Task: estimate the PBEsol result for Au_Pd (site 3 of 3) in monoclinic YPd6Cu6 in C2/m (site fraction 1/12).
Answer: substitutional energy 0.1 eV

Task: estimate the r²SCAN result for Cu_Be in tetragonal BeAg2SnSe4 in I-42m (site fraction 1/4).
Answer: substitutional energy 1.3 eV

Q: What does PBEsol give for Cr_Sn in atokite (Pd3Sn) (site fraction 1/8)?
A: The substitutional energy is 2.3 eV.

Q: What does LDA give for P_Te in tetragonal Cu4TiTe4 in I-42m (site fraction 1/16) (remark: doubtful: it includes the strain energy of another functional's geometry)?
A: The substitutional energy is 0.4 eV.

Task: estimate the HSE06 result for Ag substituting for Zn in BaCaZn in P4/nmm (1 in 8).
Answer: substitutional energy -0.1 eV

Q: What does MACE-MPA-0 (machine-learned potential) give for Fe_Al in cubic TaCo2Al in Fm-3m (site fraction 1/8)?
A: The substitutional energy is 1.6 eV.

Q: What does SevenNet-0 (machine-learned potential) give for Ni substituting for As in Sc4AsTe3 in Cmmm (1 in 4)?
A: The substitutional energy is 1.7 eV.

Task: estimate the SCAN+rVV10 result for Cl_N in tetragonal Ba2PdCuN in P4/mmm (site fraction 1/6) (remark: doubtful: it includes the strain energy of another functional's geometry).
Answer: substitutional energy -0.7 eV

Q: What does rVV10 give for Be substituting for N in AgNCO in P21/m (1 in 12)?
A: The substitutional energy is 1.7 eV.

Q: What does r2SCAN+SOC give for Mg_Pb in hexagonal Zr5Pb3Sb in P63/mcm (site fraction 1/12) (remark: doubtful: it includes the strain energy of another functional's geometry)?
A: The substitutional energy is 1.4 eV.

Q: What does MACE-MPA-0 (machine-learned potential) give for Pb substituting for In (8-fold site) in InAlAs2 in Amm2 (1 in 12)?
A: The substitutional energy is 0.0 eV.

Task: estimate the PBEsol result for Be_Si in η-Fe5Si3 (site fraction 1/12).
Answer: substitutional energy 1.0 eV

Task: estimate the PET-OMat-S (machine-learned potential) result for Au substituting for Pd (site 1 of 2) in PdF3 in P321 (1 in 9).
Answer: substitutional energy 1.1 eV

Task: estimate the HSE06 result for Mn_Mo (site 6 of 7) in orthorhombic Nb3Mo13 in Amm2 (site fraction 1/26).
Answer: substitutional energy 2.3 eV

Q: What does HSE06 give for Al substituting for Ge (site 3 of 3) in Ge3Si in Pmc21 (1 in 24) (remark: doubtful: it includes the strain energy of another functional's geometry)?
A: The substitutional energy is 0.6 eV.

Q: What does SevenNet-l3i5 (machine-learned potential) give for F substituting for O in antiperovskite Sr3SnO in Pm-3m (1 in 7)?
A: The substitutional energy is 0.0 eV.

Q: What does r²SCAN give for Ir substituting for V in Mg3V2O8 in Cmce (1 in 4)?
A: The substitutional energy is 9.0 eV.

Q: What does r²SCAN give for Ga_B (4-fold site) in α-potassium octahydrotriborate (site fraction 1/12)?
A: The substitutional energy is 1.0 eV.

Task: estimate the PBEsol result for Zn_Li in tetragonal LiSrBi in P4/nmm (site fraction 1/8).
Answer: substitutional energy 1.2 eV

Task: estimate the PET-MAD-S 1.6 (machine-learned potential) result for Y_La in orthorhombic LaCuHf2N4 in Cmcm (site fraction 1/6).
Answer: substitutional energy 0.0 eV

Q: What does PBEsol give for Ti_Zr in tetragonal ZrTa2Si2 in P4/mbm (site fraction 1/6)?
A: The substitutional energy is 0.0 eV.

Q: What does HSE06 give for Zn substituting for Si in MgNi2Si2 in I4/mmm (1 in 10)?
A: The substitutional energy is 0.9 eV.

Task: estimate the PBEsol result for Cd_Zn in tetragonal Sc4Co3Zn in P4/mmm (site fraction 1/4).
Answer: substitutional energy 0.2 eV

Q: What does PET-OMat-S (machine-learned potential) give for N substituting for B in YRh3B2 in P6/mmm (1 in 12)?
A: The substitutional energy is 2.5 eV.

Task: estimate the PBEsol result for As_N (site 2 of 3) in tetragonal In2Ga3N5 in I-4m2 (site fraction 1/25).
Answer: substitutional energy 1.9 eV

Q: What does rSCAN give for O substituting for N (site 4 of 4) in In5GaN6 in R3 (1 in 12) (remark: doubtful: it includes the strain energy of another functional's geometry)?
A: The substitutional energy is -2.2 eV.

Task: estimate the AM05 result for Ti_Sc in rhombohedral Mg2ScTaO6 in R3 (site fraction 1/4) (remark: doubtful: it includes the strain energy of another functional's geometry).
Answer: substitutional energy 2.3 eV

Q: What does r²SCAN give for Fe_Se in orthorhombic strontium selenite (SrSeO3) in Pnma (site fraction 1/8)?
A: The substitutional energy is 0.5 eV.

Q: What does HSE06 give for P_Bi in tetragonal Pd5ZnBi in P4/mmm (site fraction 1/4)?
A: The substitutional energy is -0.3 eV.

Task: estimate the r2SCAN-L result for C substituting for S (4-fold site) in Mo3S4 in R-3 (1 in 16) (remark: doubtful: it includes the strain energy of another functional's geometry).
Answer: substitutional energy 2.9 eV

Q: What does PBEsol give for Pd_Pt (site 1 of 3) in rhombohedral Zr3Pt4 in R-3 (site fraction 1/16)?
A: The substitutional energy is 0.4 eV.

Q: What does vdW-DF-C09 give for Co_Ni in monoclinic Zr2NiGe2 in C2/m (site fraction 1/6) (remark: doubtful: it includes the strain energy of another functional's geometry)?
A: The substitutional energy is 0.2 eV.